At the optB88-vdW//r2SCAN+rVV10 level, the reaction Ru(tmm)(CO)3 → Ru(tmm)(CO)2* + CO (Ru(tmm)(CO)3 = tricarbonyl(trimethylenemethane)ruthenium) at a full inhibitor layer of butanoic acid (bound by nPrCOOH + OH* → C4H7O2* + H2O; 3.4 per nm²), less one molecule per cell, on amorphous SiO2 with 4.1 OH per nm² (1.45 nm² cell) (remark: not checked against measurements; an unconfirmed saddle; one patch of a glass that a learned potential made; the slab has a lower form) shows a transition-state energy relative to the separated reactants of 0.76 eV, a barrier height measured from the adsorbed state of 1.56 eV and a change in transition-state energy due to the inhibitor (inhibited − uninhibited, most favorable site on each) of 0.05 eV.